First-principles data

monoclinic Cu2MgSiTeS3 (Cm) | HSE06 | calculated energy band gap: 2.2 eV
monoclinic Pd3AgBi (P21/m) | r2SCAN | calculated energy band gap: 0.0 eV
trigonal SnH6S2Cl6 (P321) | r²SCAN+rVV10 | calculated energy band gap: 3.4 eV
cubic Sc2Zr2O7 (Fd-3m) | DD-r²SCANH with spin-orbit coupling | calculated energy band gap: 4.0 eV
orthorhombic Mg2CdO3 (Immm) | r2SCAN | calculated energy band gap: 2.4 eV
monoclinic Dy2(CN2)3 (C2/m) | r²SCAN+rVV10 (remark: 4f levels left out) | calculated energy band gap: 2.7 eV
BaAgP (P63/mmc) | HSE06 | calculated energy band gap: 0.8 eV
trigonal Bi4SiS7 (P-3m1) | HSE06+D3 | calculated energy band gap: 0.8 eV